Calculated properties

Task: estimate the vdW-DF result for the Nb3V3Pt2(10-10) surface (space group R32) (4.0 Å thin film).
Answer: work function 3.41 eV

Task: estimate the HSE06 hybrid DFT result for the V_{N} (q = 0) defect in Ca3GeN3 (space group R-3) (pure-element reservoirs, 28-atom supercell).
Answer: ΔE_f 1.85 eV

Task: estimate the GGA-PBEsol result for the P_{O} defect (site 2 of 2) in Y3ScO6 (space group R-3) (1/24 substitution).
Answer: substitutional energy 6.83 eV

Task: estimate the PBEsol+DMFT result for the Ni_{Pd} (q = 0) defect in TiPdNiSn (space group F-43m) (32-atom simulation cell).
Answer: largest paramagnetic-state d-shell local moment at long times 0.157 Bohr magnetons and max. instantaneous d moment 1.633 Bohr magnetons

Task: estimate the GGA-PBEsol result for Fr2VOF5 (space group I4mm).
Answer: cell volume per atom 21.0 Å^3/atom

Q: What does GGA-PBEsol give for Y4PoTe3 (space group Pm-3m)?
A: The density of states within about 0.4 eV of the Fermi energy is 0.556 states/eV per atom and the maximum zone-centre phonon frequency ω_max of the modelled cell is 174.2 1/cm.

Task: estimate the LAK result for MgTl2SiSe4 (space group I-42m).
Answer: average electron effective mass 0.35 m_0

Q: What does HSE06 hybrid DFT give for the CsSbF4(100) surface (space group C2) (3.8 Å thin film)?
A: The mean distance to the closest neighbouring atom is 2.132 Å, the film thickness (nucleus to nucleus) is 2.571 Å and the shortest nearest-neighbor distance is 1.918 Å.

Q: What does HISS give for Nb substituting for Ta in HfTaFe4 (space group F-43m) (25% Nb)?
A: The density of states within about 0.4 eV of the Fermi energy is 0.326 states/eV per atom, the spin polarization near the Fermi level is 72.70 %, the cell spin magnetic moment is 35.81 Bohr magnetons and the highest spin magnetic moment among all atomic sites is 3.123 Bohr magnetons.

Q: What does DFT-LDA give for the Y3PtAu2In3(10-10) surface (space group P-62m) (13.3 Å thin film)?
A: The work function is 3.72 eV.

Q: What does GGA-PBEsol give for Hg2Zn3Se2Te3 (space group Cm)?
A: The computed highest occupied to lowest unoccupied eigenvalue gap is 0.000 eV.

Task: estimate the HSE06 hybrid DFT result for the O_{i} (q = 0) defect in Y6IrO12 (space group R-3) (38-atom simulation cell).
Answer: computed widest gap in the density of states around E_F 2.728 eV, computed highest occupied to lowest unoccupied eigenvalue gap 1.906 eV, cell spin magnetic moment 6 Bohr magnetons and highest spin magnetic moment among all atomic sites 1.482 Bohr magnetons

Q: What does r2SCAN meta-GGA give for Al2O3 (space group Pbcn)?
A: The formation energy is -3.27 eV atom⁻¹.
As measured, Al2O3 (phase not stated) has a formation enthalpy of -1676 kJ/mol (298.15 K).

Q: What does GGA-PBEsol give for the SrZnRhSn2(100) surface (space group P4/nmm) (4.6 Å thin film) (remark: doubtful)?
A: The density of states within about 0.2 eV of the Fermi energy is 0.529 states/eV per atom.

Task: estimate the GGA-PBEsol result for Bi substituting for As (3-fold site) in Ca3Cu2Mn2As4 (space group P-3m1) (1 in 12).
Answer: density of states within about 0.4 eV of the Fermi energy 0.318 states/eV per atom, cell spin magnetic moment 0.060 Bohr magnetons and highest spin magnetic moment among all atomic sites 3.476 Bohr magnetons

Task: estimate the HSE06 hybrid DFT result for a (100) surface slab of Zr4PtCu (around 10 angstroms thick, outermost zirconium swapped out for hafnium).
Answer: work function 3.42 eV